First-principles data

According to ωB97M-V/SMD//B3LYP-D4, the intermediate in the aqueous oxidation of the Si-H bond of Si(SiH3)2F-H (a cluster model of silicon) by HO2⁻ (3 further explicit waters, etchant at 1 mol/L, multistep oxidation; at this point: adduct) has a Wiberg bond index of the Si–H bond to the leaving group of 0.88, a q_IAO(central Si) of 0.79 e, an IAO atomic charge on the departing H atom of -0.18 e and a WBI(Si–O, new bond) of 0.47.

According to scalar-relativistic LDA, a pair of neutral O and K atoms in vacuum (pair energy minus the sum of the isolated-atom energies, lowest state found) (remark: not checked against measurements) has a pair interaction energy at an interatomic distance of 0.8 Å of 71.61 eV, a pair interaction energy at an interatomic distance of 0.9 Å of 39.99 eV, a pair interaction energy at an interatomic distance of 1 Å of 22.50 eV, a pair interaction energy at an interatomic distance of 1.1 Å of 12.72 eV, a pair interaction energy at an interatomic distance of 1.2 Å of 7.070 eV and a pair interaction energy at an interatomic distance of 1.3 Å of 3.567 eV.

At the r2SCAN+rVV10//rev-vdW-DF2 level, SiH3/Co(0001) (remark: the same calculation in rev-vdW-DF2 missed its lab check) shows a formation energy relative to SiH4(g) and H2(g) of -1.66 eV.

According to optB86b-vdW on r2SCAN geometries, vacancy-mediated migration of W in Re (space group P63/mmc) (on the Re sublattice, in a pair with one Re vacancy) (remark: the same calculation in r2SCAN missed its lab check on differences between solutes) has an activation energy for diffusion including vacancy formation, thermal equilibrium vacancies of 4.96 eV and a Q at fixed vacancy concentration of 1.62 eV.

At the HSE06 hybrid DFT level, a pair made of Zn on the Ga site and Zn on the Ga site (ZnGa–ZnGa) in ZnGaInO4 (space group P2/m) (Ga and Zn ordered in rows, charge 0, spin 1, about C2h symmetry, nucleus: Zn with 4 O at 1.93 to 2.01 Å, part of the defect, 2.01 Å from the atom with the most spin, mean of 2 alike) (remark: the sign means little, as η is near 1) shows a C_Q(⁶⁷Zn) of 15.2 MHz and an EFG asymmetry (V_xx − V_yy)/V_zz of 0.90.

According to CCSD(T)//PBE0-D3(BJ), the gas-phase reaction GaCl3(PH3) → GaCl3 + PH3 has a bond-breaking enthalpy at 298 K of 64.1 kJ/mol.

At the r2SCAN meta-GGA level, a substrate-free layer, 1.94 nm thick, parallel to the (100) plane of AlRu (space group Pm-3m) (13 atomic layers, symmetric Al termination) (remark: this method missed its lab check on elements' work functions) shows an electron work function of 3.17 eV.

According to rev-vdW-DF2//r2SCAN+rVV10, the reaction O-H* + Ru(EtCp)2 → O-Ru(EtCp)* + EtCpH (Ru(EtCp)2 = bis(ethylcyclopentadienyl)ruthenium) at a full inhibitor layer of acetic acid (bound by AcOH + OH* → C2H3O2* + H2O; 5.7 per nm²), less one molecule per cell, on native oxide of Co metal (wurtzite CoO(0001) model, 5.7 bridging OH groups per nm²) (simulation cell cross-section 1.40 nm²) (remark: not checked against measurements; from a constrained structure, not a true saddle; this method nearly closes the oxide's gap) has an E_TS relative to the separated reactants of 2.84 eV, an energy barrier with respect to the adsorbed state of 3.49 eV and a transition-state destabilization by the inhibitor (positive if raised), inhibited minus uninhibited surface at their respective best sites of 1.80 eV.

At the ωB97M-V/SMD//B3LYP-D4 level, Si(SiH3)3-F + OH⁻ (Si-F cleavage in water, cluster model of halogen-etched Si) (3 extra explicit H2O, [etchant] = 1 M, associative pathway) (remark: this method missed its lab check; rough, as its top isn't a saddle) shows a gas-phase electronic component of the free-energy barrier at 25 °C of -94.3 kJ/mol, a continuum solvation component of the Gibbs free energy barrier at 25 °C of 53.0 kJ/mol, a vibrational zero-point term in the activation Gibbs energy at T = 25 °C of 8.0 kJ/mol, a ΔH‡_thermal (25 °C, excl. ZPE) of 0.8 kJ/mol and an entropic barrier −TΔS‡ at 25 °C of 51.8 kJ/mol.

According to r2SCAN-D4//ωB97X-D3(BJ), the RuCl2 + O⁺ + 2e⁻ channel in the electron ionization of gas-phase RuOCl2 (remark: not checked against measurements; a ground state's spin is unsure) has a thermodynamic energy threshold E_thr at 0 K of 18.29 eV.

At the rev-vdW-DF2//r2SCAN+rVV10 level, the reaction Hf(NMe2)4 → C8H23HfN4* + H* (by C-H scission; Hf(NMe2)4 = tetrakis(dimethylamido)hafnium) at a full inhibitor layer of hexafluoroacetylacetone (enol) (bound by Hhfac → C5HO2F6* + ½ H2; 2.0 per nm²) on clean W(110) surface (simulation cell cross-section 1.48 nm²) (remark: not checked against measurements; a product has no bond to the surface, and might desorb; the inhibitors move aside, over an unknown barrier) shows a ΔE_rxn (separated reactants → adsorbed products) of -1.23 eV.

According to r2SCAN on r2SCAN+rVV10 geometries, a C atom (in C2H6Al; bonded to 3 H and Al; one of 2 alike) of reacted AlHMe2 (split into C2H6Al (on O) and H (on Si)) on a-SiO2 (4.1 OH/nm²) (coverage 0.69 × 10¹⁴ cm⁻²) (remark: one small patch, and a learned potential made the glass; the surface is metastable, as it has a lower form; other products may be lower) has an initial-state Bader charge of C (no core hole) of -0.63 e, a q_Bader(C) with the core hole (hole charge included) of -1.37 e, a core-hole-induced increase in the adsorbate's Bader electron count (overestimates CT) of 0.10 and a spread of the C 1s initial-state shifts across like atoms (highest minus lowest) of 0.13 eV.

At the RPBE//rev-vdW-DF2 level, the reaction tmm* → CH2C(CH)CH2* + H* on Ru(0001) (tmm: trimethylenemethane) (remark: not checked against measurements) shows a ΔE_r (each adsorbed species calculated separately) of 0.33 eV.

According to B2GP-PLYP-D3(BJ)//ωB97X-D3(BJ), the reaction RhClBr(g) + e⁻ → RhCl⁺(g) + Br⁻(g) + e⁻ (remark: not checked against measurements) has a thermodynamic energy threshold E_thr at 0 K of 8.30 eV.

At the r2SCAN molecular dynamics level, one impact of a neutral 50 eV Ar atom on bare (-111)-oriented monoclinic HfO2 surface (incident along the normal, aimed at a point 0.1 Å from the highest atom, which is O, on a line that passes 0.10 Å from O at the top and 1.82 Å from Hf 0.9 Å below the top, slab at 0 K, depths below the host's highest atom, negative above it) (remark: one trajectory, not a mean) shows a potential energy gain after 0.8 fs of -0.01 eV, a potential energy gain after 5 fs of 0.16 eV, a potential energy gain after 9.2 fs of 1.89 eV, a potential energy gain after 13.6 fs of 11.00 eV, a potential energy gain after 19.2 fs of 22.08 eV and a potential energy gain after 20.4 fs of 23.24 eV.

At the DFT-LDA level, wurtzite Al0.67Sc0.33N with B on 16.7% of the cation sites ((0001) film at -2% biaxial strain, one quasi-random Al24Sc16B8N48 cell, uniform polarization reversal through the layered hexagonal structure) shows a spontaneous polarisation along c, taken as half the switched charge of 112.3 μC/cm2.

According to optB88-vdW//rev-vdW-DF2, the reaction Rh(hfac)(CO)2(g) + 1/2 Al(CH3)3(g) → Rh(s) + 1/2 Al(hfac)(CH3)2(g) + 1/2 Hhfac(g) + 1/4 C2H4(g) + 2 CO(g) (Hhfac: hexafluoroacetylacetone (enol), hfac: hexafluoroacetylacetonate) (remark: this method missed its lab check, putting depositions too far uphill) has a ΔE_rxn (electronic) of 0.46 eV, a free energy change of the reaction at 200 °C, 1 bar of each gas of -0.79 eV, a free energy change of the reaction at 300 °C, 1 bar of each gas of -1.03 eV and a free energy change of the reaction at 400 °C, 1 bar of each gas of -1.27 eV.

According to PBEsol on r2SCAN+rVV10 geometries, SrTiO3 (perovskite, 4 f.u. cell, 1 Hf in place of Ti) ((001) epitaxial film at a biaxial misfit strain of +1%, P1 phase, pseudocubic axes chosen so that a ≤ b) (remark: not checked against measurements; for one orientation of the dopants) has an avg. Sr Born effective charge (BEC, aa component) of 2.54 e, an average Z*_bb(Sr) of 2.55 e, a mean Z*_cc(Sr) of 2.54 e, an avg. Hf Born effective charge (BEC, aa component) of 6.38 e, an average Z*_bb(Hf) of 6.38 e and a mean Z*_cc(Hf) of 6.49 e.

According to harmonic transition-state theory on optB88-vdW//rev-vdW-DF2, the reaction NH2* → NH* + H* on Si-terminated TaSi2(10-12) (remark: the same calculation in rev-vdW-DF2 missed its lab check on barriers; the surface itself rearranges) has a 200 °C forward rate constant, log10(k/s⁻¹) of 1.5, a 300 °C forward rate constant, log10(k/s⁻¹) of 3.5, a 400 °C forward rate constant, log10(k/s⁻¹) of 5.0 and a log10 of the reverse rate constant in s⁻¹ at 300 °C, per site at unit coverages of -0.3.

According to rev-vdW-DF2, MeNH2 adsorbed on Ir(111), with a quarter layer of O in fcc hollows (2×2) (coverage 0.98 per nm², intact) has a length of the shortest adsorbate-to-surface N-Ir bond of 2.16 Å.

According to HSE06 (relaxed in HSE06), F_O in amorphous In-Ga-Zn-O (In:Ga:Zn = 10:1:1) (where the host O atom was bonded to Zn at 2.09 Å and to In at 2.08, 2.11 and 2.52 Å) (remark: a learned potential made the glass; not checked against measurements; one site in one model; may include the glass's own relaxation; the ion has left its site, so it's more like an interstitial near a neutral vacancy) has a transition level ε(+1/-1) measured down from the CBM of -0.98 eV.

At the r2SCAN+rVV10 level, tricarbonyl(1,3-cyclohexadiene)ruthenium adsorbed on bare TiN(100) (1.16 nm² cell) shows a d_min(C_molecule–Ti_surface) of 2.14 Å, a d_min(O_molecule–Ti_surface) of 2.12 Å, a largest C-O bond stretch on adsorption of 8 % and a net charge of the adsorbed molecule by Bader charge analysis of -1.13 e.

According to r2SCAN meta-GGA, Ga-site Li (LiGa) in alpha-GaN (charge -2, atom: N with 3 Ga at 1.88 to 1.89 Å and 1 Li at 2.03 Å, 2.0 Å from the defect) has a ground-state partial charge on nitrogen from Bader analysis of -1.65 e and a N Bader charge variation ΔQ with respect to the perfect lattice of -0.04 e.

According to PBEsol on HSE06 geometries, a pair made of O-site N and a vacant O site (NO–VO) in rutile SnO2 (charge +2, spin 1/2, about C2v symmetry, nucleus: Sn with 5 O at 2.03 to 2.06 Å and 1 N at 2.25 Å, 2.25 Å from the atom with the most spin) has a net spin within the atom's Voronoi cell of -0.004 electrons.

According to r2SCAN+rVV10, a single Ru adatom on one layer of pseudomorphic Ru on Mo(110) (remark: the added element's arrangement is assumed) has a distance to the closest Ru atom at the transition state for the easiest surface hop of 2.35 Å, a height h at the TS of the most favorable hop, above the top atom of the clean surface of 0.24 Å, an atoms-in-molecules (AIM) charge at the saddle point of the minimum-barrier hop of -0.30 e and an absolute value of the Hirshfeld-projected spin moment on the adatom, easiest-hop TS of 0.00 μB.

At the r2SCAN+rVV10 level, fluorinated α-Al2O3(0001) (15.3 bridging F nm⁻²) after exchange of 2.9 O nm⁻² for 2 F apiece (1.37 nm^2 surface supercell) (remark: a rebuilt layer, which a real surface needn't reach; from a provisional projection) shows a mean ICOHP of the intact back bonds to F before the modification (lifted surface Al bonded to 2 F of the added atoms) of -5.74 eV and a mean ICOHP of the intact back bonds to F after the modification (lifted surface Al bonded to 2 F of the added atoms) of -5.18 eV.

According to harmonic transition-state theory on RPBE//rev-vdW-DF2, the reaction iPr-amd* → CH3CH(CH3)NC(CH2)NCH(CH3)CH3* + H* on Ni/Si-terminated NiSi(111) (iPr-amd: N,N'-diisopropylacetamidinate) has a 200 °C forward rate constant, log10(k/s⁻¹) of 1.8, a 300 °C forward rate constant, log10(k/s⁻¹) of 3.8, a 400 °C forward rate constant, log10(k/s⁻¹) of 5.3 and a log10 of the reverse rate constant in s⁻¹ at 300 °C, per site at unit coverages of 4.3.

According to HSE06 on r2SCAN+rVV10 geometries, polar orthorhombic ZrO2 (space group Pca2_1) with 12.5% of the cations replaced by Al and 12.5% by Nb (0 GPa, one Zr24Al4Nb4O64 quasirandom supercell, spatially uniform +P to −P switching, tetragonal pathway) (remark: not checked against measurements; the tetragonal structure is distorted; the reversed state isn't stable) has an activation energy to reach the tetragonal phase of 3.5 meV per formula unit.

At the HSE06-D3(BJ)//r2SCAN+rVV10 level, tetrakis(tert-butoxo)hafnium adsorbed on Cu2O(100) surface bearing 5.6 bridging OH groups per nm², representing the native oxide of copper (simulation cell cross-section 1.43 nm²) (remark: not checked against measurements; crowded by its periodic images; includes a rearrangement of the surface) shows a molecular E_ads, negative for exothermic adsorption of -1.48 eV.

At the ωB97M-V//r2SCAN+rVV10 level, SiH4 on the unhydroxylated, clean rutile GeO2(110) slab (molecular adsorbate, areal density 0.93 nm⁻²) (remark: not checked against measurements; depends on the slab's thickness; at best metastable, as a reacted form is lower in r2SCAN+rVV10) shows a ΔE_ads (negative means binding) of -0.54 eV.

According to r2SCAN+rVV10, acetic acid adsorbed on Si(100)-(2×1), with one H on each dimer atom (molecular adsorbate, areal density 0.85 nm⁻²) (remark: at best metastable, as a reacted form is lower in r2SCAN+rVV10) has a Bader net charge on the adsorbed molecule or its fragments of -0.02 e and an adsorption-induced vacuum level shift of -0.43 eV.

At the r2SCAN+rVV10 level, the reaction [C5HF6O2]* + MoCl5 → Cl* + [C5HF6O2]MoCl4 at a full inhibitor layer of hexafluoroacetylacetone (enol) (bound by Hhfac + NH2* → C5HO2F6* + NH3; 1.7 per nm²) on amorphous Si3N4 with 4.3 NH2 and 4.3 NH per 100 Å² of surface (simulation cell cross-section 1.16 nm²) (remark: not checked against measurements; its edge-sharing tetrahedra may be unusually reactive; one patch of a glass that a learned potential made; the slab has a lower form) shows a ΔE_rxn (separated reactants → adsorbed products) of -0.33 eV and a ΔE, separated reactants → separated products of -0.13 eV.